DFT results

When Ca4CdSn2 (R-3m) is calculated with DFT-PBEsol, the volume is 30.3 Å³/atom.
When Pd2Cu2Sn (C2/m) is calculated with DFT-PBEsol, the density of states within about 0.2 eV of the Fermi level is 0.390 states/eV per atom, the shear modulus (Hill average) is 34.66 GPa, the Young's modulus (Hill average) is 96.91 GPa, the Poisson's ratio (Hill average) is 0.398, the longitudinal speed of sound in a polycrystal is 4.413 km/s and the transverse speed of sound in a polycrystal is 1.816 km/s.
We ran DFT-PBEsol on RhPt3 (No. 221) (+2.4% (001) biaxial strain) and found that its density of states within about 0.2 eV of the Fermi level is 1.803 states/eV per atom, its mean Fermi velocity is 3.388 10⁵ m/s, its energy relative to the unstrained cell is 15.35 meV/atom and its mean in-plane stress, positive in tension is 6.575 GPa.
We ran DFT (LDA) on NiTa2Se6 (No. 12) and found that its density of states within about 0.2 eV of the Fermi level is 0.226 states/eV per atom.
When NaHSe (sodium hydrogen selenide) (No. 9) is calculated with HSE06+BSE, the binding energy of the lowest direct exciton is 0.885 eV, the energy of the lowest bright exciton is 2.808 eV, the onset of strong absorption (10 per μm) is 2.723 eV, the reflectance at 589 nm is 11.54 % and the refractive index at 589 nm is 2.029.
When Ag7Cu (No. 225) is calculated with DFT (r2SCAN), the volume is 16.6 Å³/atom.
We ran DFT-PBEsol on NaZnP (P-6m2) and found that its bulk modulus is 46 GPa.
When Sc2SnSe (No. 63) is calculated with DFT (r2SCAN), the theoretical band gap is 0.00 eV.
We ran DFT (r2SCAN) on Au12In3Sb (No. 42) and found that its volume is 18.7 Å³/atom.
When VW2Si6 (No. 71) (P = 16 GPa) is calculated with DFT-PBEsol, the volume is 12.3 Å³/atom.
When CS2 (carbon disulfide) (No. 205) (P = 1.5 GPa) is calculated with r2SCAN+D3(BJ), the enthalpy relative to the Pnma structure is 6.88 meV/atom.
We ran hybrid DFT (HSE06) on Ru4Ag2CuNi5 (Cm) (Cm order with 22% unlike pairs) and found that its largest spin moment on one atom is 2.005 μB.
We ran HISS on C8H6N2O2S4 (No. 2) and found that its theoretical smallest direct gap is 2.348 eV and its hole mass (harmonic mean over directions) is 0.876 m_e.
When CuCNS (P63mc) is calculated with DFT-PBEsol, the mean electron effective mass is 0.77 m_e.
When Mn2CoGa3 (P4/mmm) is calculated with PET-OMat-S (machine-learned potential), the elastic constant C44 is 81.98 GPa, the highest zone-centre vibration of the computed cell is 251.0 cm⁻¹, the Poisson's ratio (Hill average) is 0.264, the longitudinal speed of sound in a polycrystal is 5.057 km/s, the transverse speed of sound in a polycrystal is 2.863 km/s and the elastic Debye temperature is 403.3 K.
When Ba6SnO8 (No. 225) (+3% (001) biaxial strain) is calculated with PET-MAD-S 1.6 (machine-learned potential), the volume is 21.6 Å³/atom.
When Hg4Se3Te (No. 160) is calculated with OFR2, the volume is 30.5 Å³/atom.
When Zn4Sn2Te3Se3 (C2/m) is calculated with DFT-PBEsol, the volume is 25.5 Å³/atom.
When La2Cu2O5 (No. 55) ((100) biaxial strain, ε_∥ = +1.6%, ε_⊥ = 0) is calculated with DFT-PBEsol, the theoretical band gap is 0.00 eV.
We ran rVV10 on L12 TiPd3 (remark: doubtful: the average over energy may be far from the value at the Fermi level itself, and can even change the other way) and found that its density of states within about 0.4 eV of the Fermi level is 1.027 states/eV per atom.
We ran DFT (r2SCAN) on LiScHf2O6 (No. 146) (remark: doubtful) and found that its hole mass (harmonic mean over directions) is 3.414 m_e.
When Ag2ZnGeSe2Te2 (C2) is calculated with hybrid DFT (HSE06), the theoretical smallest direct gap is 0.586 eV.
We ran DFT (r2SCAN) on In2BiSe (No. 166) and found that its volume is 27.9 Å³/atom.
We ran HLE17 on CuTa2O6 (copper(II) tantalate) (No. 65) and found that its theoretical band gap is 0.28 eV. In experiments on CuTa2O6 (phase not stated), the band gap is 2.4 eV (approximate).
We ran MN15-L on La4O3 (No. 139) (-0.5% (001) biaxial strain) and found that its theoretical band gap is 0.00 eV.
When GeWSSe3 (No. 6) (constrained to the SnWSSe3 lattice) is calculated with DFT (LDA), the density of states within about 0.2 eV of the Fermi level is 0.214 states/eV per atom.
When TiRhCoCd (No. 119) (constrained to the TiRhCoIn lattice) is calculated with DFT (r2SCAN), the theoretical band gap is 0.00 eV.
When La4PTe2Se (No. 10) is calculated with MACE-MPA-0 (machine-learned potential), the formation energy is -1.77 eV/atom.
When In3PAs2 (No. 44) is calculated with DFT (r2SCAN), the formation energy is -0.38 eV/atom.
We ran DFT-PBEsol on CrMn2Fe (No. 225) (remark: doubtful; without LO-TO splitting) and found that its highest zone-center phonon frequency is 276 cm-1.
When SbAs3Te6 (No. 11) (+2.4% (001) biaxial strain) is calculated with DFT (r2SCAN), the hole mass (harmonic mean over directions) is 0.447 m_e, the energy relative to the unstrained cell is 4.363 meV/atom and the mean in-plane stress, positive in tension is 0.884 GPa.
When ZrTi3Co2Ni2Ge4 (Pm) (at 1.5 GPa) is calculated with r2SCAN+rVV10, the density of states within about 0.4 eV of the Fermi level is 0.677 states/eV per atom.